We ran HSE on tantalum substituting for boron (TaB) in cubic BN [F-43m] and found that its highest thermodynamically stable charge state is 2 e and its lowest thermodynamically stable charge state is 0.00 e.

When Be on C's site in 4H-SiC [P63mc] (on the 2a site with 4 Si neighbours at a mean 1.89 Å) is calculated with HSE (remark: a further charge may be stable), the highest thermodynamically stable charge state is 4 e and the lowest thermodynamically stable charge state is -2 e.

We ran HSE on Co on Y's site in YAl3N4 [Cm] (an ordered alloy) (remark: a charge may not be stable; the carriers may be the host's own; this method missed its lab check) and found that its highest thermodynamically stable charge state is 3 e.

We ran HSE on selenium substituting for arsenic (SeAs) in AlAs (remark: this method missed its lab check) and found that its highest thermodynamically stable charge state is 1 e and its lowest thermodynamically stable charge state is 0.00 e.

We ran HSE on arsenic substituting for zirconium (AsZr) in monoclinic ordered Hf$_{0.5}$Zr$_{0.5}$O$_2$ [P2$_1$] (chemically ordered alloy) (remark: this method missed its lab check) and found that its highest thermodynamically stable charge state is 1 e and its lowest thermodynamically stable charge state is -1 e.

When vanadium substituting for tungsten in 2H-WSe$_2$ [P6$_3$/mmc] is calculated with DD-RSH-CAM (remark: this method missed its lab check), the highest thermodynamically stable charge state is 0.00 e and the lowest thermodynamically stable charge state is -1 e.

When erbium substituting for titanium (ErTi) in rutile (TiO$_2$) is calculated with r2SCAN with HSE06 band edges (remark: this method missed its lab check), the highest thermodynamically stable charge state is 1 e and the lowest thermodynamically stable charge state is -1 e.

We ran HSE on interstitial C in α-Si3N4 [P31c] (remark: a lower state may be missing; this method missed its lab check) and found that its highest thermodynamically stable charge state is 2 e and its lowest thermodynamically stable charge state is -2 e.

We ran DD-RSH-CAM on hydrogen substituting for oxygen (HO) in cubic SrTiO$_3$ [Pm-3m] (remark: a further charge may be stable; this method missed its lab check) and found that its highest thermodynamically stable charge state is 1 e and its lowest thermodynamically stable charge state is 0.00 e.

We ran r2SCAN with HSE06 band edges on phosphorus substituting for zirconium (PZr) in polar orthorhombic ZrO$_2$ (remark: this method missed its lab check) and found that its highest thermodynamically stable charge state is 1 e and its lowest thermodynamically stable charge state is -1 e.

When silicon substituting for sulfur (SiS) in hawleyite (CdS) is calculated with HSE (remark: a further charge may be stable), the highest thermodynamically stable charge state is 4 e and the lowest thermodynamically stable charge state is -1 e.

We ran r2SCAN+rVV10 with HSE06 band edges on a silicon interstitial defect (Si$_{\mathrm{i}}$) in romarchite (SnO) (remark: a lower state may be missing; a further charge may be stable; this method missed its lab check) and found that its highest thermodynamically stable charge state is 1 e and its lowest thermodynamically stable charge state is 0.00 e.